AlAs$_3$CdGe (C2) | r2SCAN+rVV10 | energy above the lowest-energy combination of other phases: 9 meV per atom | E$_{coh}$ per atom: 3.33 eV atom⁻¹
Ba$_6$IrNi$_3$O$_{18}$Sc$_2$ (R-3m) | r2SCAN+U | energy above the lowest-energy combination of other phases: -17 meV per atom
Cr$_2$Au$_2$C (chromium gold carbide) (P-3m1) | r²SCAN | energy above the lowest-energy combination of other phases: 84 meV per atom | DOS at E$_F$: 0.31 per eV per atom
Hf2SnO6 (P21/c) | r2SCAN+rVV10 | energy above the lowest-energy combination of other phases: 31 meV per atom | E$_{coh}$ per atom: 6.97 eV atom⁻¹
Ba$_2$CaRuSb$_3$ (barium calcium ruthenium antimonide) (P1) | r²SCAN | energy above the lowest-energy combination of other phases: 94 meV per atom | E$_{coh}$ per atom: 3.81 eV atom⁻¹ | DOS at E$_F$: 0.23 per eV per atom
BaNiInO$_4$ (barium nickel indium oxide) (R-3) | r2SCAN+U | energy above the lowest-energy combination of other phases: 56 meV per atom
Fe$_4$KSb$_{12}$ skutterudite | r²SCAN (remark: with spin-orbit coupling) | energy above the lowest-energy combination of other phases: 41 meV per atom
Al$_4$CuLaO$_{24}$Os$_4$Sr$_6$ (P1) | r2SCAN+U | energy above the lowest-energy combination of other phases: 45 meV per atom
Mg-Ta-Mn compound MgTa$_2$Mn (P4/nmm) | r²SCAN | energy above the lowest-energy combination of other phases: 33 meV per atom | E$_{coh}$ per atom: 5.25 eV atom⁻¹
Sc-Mg-Ni compound ScMgNi$_5$ (R-3m) | r²SCAN | energy above the lowest-energy combination of other phases: 13 meV per atom | E$_{coh}$ per atom: 4.46 eV atom⁻¹ | DOS at E$_F$: 0.74 per eV per atom
IrTaO5 (Pmma) | r2SCAN+rVV10 | energy above the lowest-energy combination of other phases: 45 meV per atom
Li$_3$FeN$_2$ (lithium iron nitride) (Ibam) | r²SCAN | energy above the lowest-energy combination of other phases: 7 meV per atom
Nb5B3 (P2/m) | r²SCAN | energy above the lowest-energy combination of other phases: 26 meV per atom | DOS at E$_F$: 0.33 per eV per atom
Sr2Lu2O5 (P21/m) | r²SCAN | energy above the lowest-energy combination of other phases: 26 meV per atom | E$_{coh}$ per atom: 6.40 eV atom⁻¹
Fe$_2$Mg$_3$Mo$_4$NiO$_{16}$Sc$_2$ (P2/m) | r2SCAN+U | energy above the lowest-energy combination of other phases: 27 meV per atom
KNa2CdBiO (Cmcm) | r2SCAN+rVV10 | energy above the lowest-energy combination of other phases: 108 meV per atom | DOS at E$_F$: 0.04 per eV per atom
ZnFeInO4 (P21/c) | r2SCAN+U | energy above the lowest-energy combination of other phases: 10 meV per atom
Mo$_4$Na$_7$O$_{24}$TaTc$_3$ (P1) | r2SCAN+U | energy above the lowest-energy combination of other phases: 50 meV per atom
BaNi$_2$TiO$_6$ (barium nickel titanium oxide) (Cm) | r2SCAN+U | energy above the lowest-energy combination of other phases: 37 meV per atom
CdNiO$_2$ (cadmium nickel oxide) (R-3m) | r2SCAN+U | energy above the lowest-energy combination of other phases: 68 meV per atom
K$_2$Nb$_3$O$_{11}$Sb (P-1) | r²SCAN | energy above the lowest-energy combination of other phases: 0 meV per atom
ZnGaSi2P4 (P1) | r2SCAN+rVV10 | energy above the lowest-energy combination of other phases: 26 meV per atom
S$_5$SbScSn (C2/m) | r2SCAN+rVV10 | energy above the lowest-energy combination of other phases: 35 meV per atom
Ag$_4$Cu$_5$O$_{10}$ (silver copper oxide) (P-1) | r²SCAN | energy above the lowest-energy combination of other phases: 43 meV per atom
Ti-Au-Ga compound Ti$_2$AuGa (P4/mmm) | r²SCAN | energy above the lowest-energy combination of other phases: 20 meV per atom | E$_{coh}$ per atom: 4.39 eV atom⁻¹ | DOS at E$_F$: 0.56 per eV per atom
Hf$_2$NbO$_6$ (hafnium niobium oxide) (P2$_1$/c) | r²SCAN | energy above the lowest-energy combination of other phases: 32 meV per atom | DOS at E$_F$: 0.02 per eV per atom
Li$_2$CuNbS$_4$ (lithium copper niobium sulfide) (I-4) | r²SCAN | energy above the lowest-energy combination of other phases: 30 meV per atom
CaFN (C2/m) | r²SCAN | energy above the lowest-energy combination of other phases: 32 meV per atom
Y-Pt-Al compound Y$_2$PtAl (Amm2) | r²SCAN (remark: with spin-orbit coupling) | energy above the lowest-energy combination of other phases: 71 meV per atom
Mn-Pd-Ga compound Mn$_5$Pd$_4$Ga$_3$ (P4/mmm) | r²SCAN | energy above the lowest-energy combination of other phases: 52 meV per atom
CaRuSiSe5 (Pc) | r²SCAN | energy above the lowest-energy combination of other phases: 56 meV per atom
Li$_6$Ni$_2$CuN$_3$ (lithium nickel copper nitride) (R-3) | r²SCAN | energy above the lowest-energy combination of other phases: 11 meV per atom | DOS at E$_F$: 0.03 per eV per atom